## HfZr2NbN4 (P4/mmm), (110) surface, 11.2 Å film
DFT (PBEsol) results
surface energy: 1.55 J/m2

## InRh2Ba, film, in (10-10) orientation,, thickness: approx. 12 Å, indexing: ordered cell, substitution: Co for outermost Rh
DFT (PBEsol) results
net magnetic moment: 0.27 μB/atom

## Nb3Si2 (P4/mbm), Fe substituting for Nb (4-fold site), 8.33% Fe
DFT (r2SCAN) results
lattice constant a: 6.670 Å
lattice constant c: 3.513 Å
mean distance from the doped site to its 4 nearest neighbours: 2.566 Å
change in volume per atom: -1.573 %

## CrO2 (chromium dioxide) (Pnma), substitutional S impurity at the O site (S_{O}) (site 2 of 2), 12.5% S doping
M06-SX results
largest spin moment on one atom: 2.800 μB